Computed values

formula & symmetry & system & experiment & theory & remark & result \\
\hline
monoclinic RhMnSm$_{2}$O$_{6}$ & #14 & - & - & r²SCAN & 4f moments left out & maximum on-site magnetic moment 3.22 μ_B; saturation magnetization 0.00 T; E(lowest non-FM order) − E(FM) -14 meV per magnetic atom \\
Li4Ca2MgSi2N6 & C2/m & - & - & HSEsol & - & E$_{form}$ -1.11 eV atom⁻¹ \\
monoclinic lanthanum orthotantalate (LaTaO$_{4}$) & #15 & - & - & r²SCAN & - & E$_{form}$ -3.52 eV atom⁻¹ \\
SrZr3C2N2 & R-3m & (0001) surface, another cut & - & r²SCAN & - & surface energy per unit area 2.71 J/m2 \\
monoclinic ordered ZrGe$_{0.125}$Si$_{0.875}$ & #5 & - & - & r²SCAN & - & net magnetization 0.00 μB per atom \\
BiBeO(PO4) & P21/c & - & - & HSE & - & calculated energy band gap 4.06 eV \\
CaMgTe2 & I-42d & - & - & HSE & - & E$_{form}$ -1.30 eV atom⁻¹ \\
FeNi5Ge3 & P63/mcm & (11-22) surface & - & r²SCAN & - & E$_{vac}$ − E$_{F}$ 4.75 eV \\
Ba5Hf3O10(O2) & P2/m & - & - & HSE & - & calculated smallest valence-to-conduction band separation at the same k-point 4.35 eV \\
orthorhombic GaB$_{2}$N$_{3}$ & #36 & - & - & r²SCAN & - & effective mass of electrons 1.42 mₑ \\
monoclinic WTl$_{2}$O$_{6}$ & #14 & - & - & r²SCAN & - & E$_{form}$ -1.44 eV atom⁻¹ \\
hexagonal vanadium(IV) sulfide (VS$_{2}$) & #194 & - & - & r2SCAN+rVV10 & - & E$_{form}$ -1.04 eV atom⁻¹ \\
ZnSO4 & Pnma & - & - & HSE & - & calculated energy band gap 6.17 eV \\
orthorhombic Al$_{4}$Ga$_{4}$GeSiSb$_{4}$Te$_{2}$ & #16 & - & - & r2SCAN+rVV10 & - & calculated smallest valence-to-conduction band separation at the same k-point 1.05 eV \\
CdTe & Pm-3n & - & CdTe (F-43m): cohesive energy 99 kcal/mol; CdTe (cubic, F-43m): density 5.85 g/cm³ & r2SCAN+rVV10 & - & density 4.60 g/cc; atomisation energy per atom 2.28 eV atom⁻¹ \\
hexagonal Al$_{2}$CuAgO$_{4}$ & #187 & - & - & r²SCAN & - & separation between the self-trapped electron level and the bottom of the conduction band 0.41 eV; self-trapping energy E$_{ST}$ for electrons 0.02 eV; Ag-site electron polaron level below the conduction band edge 0.41 eV \\
monoclinic Al$_{8}$Sb$_{2}$Te$_{9}$ & #4 & - & - & derived from HSE06, and from the study of doping limits (r2SCAN+rVV10, against HSE06's band edges) & - & Fermi energy range ΔE$_{F}$ between the two doping limits 0.63 eV \\
monoclinic Se$_{6}$S & #5 & - & - & r²SCAN & - & compression modulus 13 GPa \\
dolomite-type MnSnB$_{2}$O$_{6}$ & - & face: (1 0 4) & - & r2SCAN+U & - & overpotential for the oxygen evolution reaction (OER) 1.11 V; ΔG_O* − ΔG_OH* 2.34 eV; Gibbs free energy of OH adsorption 1.23 eV \\
MoTe2 & R32 & - & MoTe2 (hexagonal, P63/mmc): density 7.7 g/cm³ (298 K) & r2SCAN+D4 & - & density 7.15 g/cc; energy above the convex hull of competing phases 17 meV atom⁻¹ \\
monoclinic VBa$_{2}$F$_{6}$ & #14 & - & - & r2SCAN+U & the magnetic order is undecided & maximum on-site magnetic moment 2.22 μ_B; saturation magnetization 0.23 T; E(lowest non-FM order) − E(FM) 0.0 meV per magnetic atom \\
hexagonal Al$_{3}$RuLu$_{2}$(10-10) slab & #194 & - & - & r²SCAN & - & E$_{vac}$ − E$_{F}$ 3.41 eV \\
Hg3Ge17 & Fd-3m & - & - & HSE & - & calculated smallest valence-to-conduction band separation at the same k-point 0.62 eV; calculated band-gap energy (incl. SOC) 0.29 eV \\
GeSi8 & F-43m & - & - & the study of doping limits (r2SCAN, against HSE06's band edges) & - & p-type dopability limit above the valence band edge -1.36 eV; E$_{C}$ − E$_{F}$ at the n-type doping limit -0.99 eV \\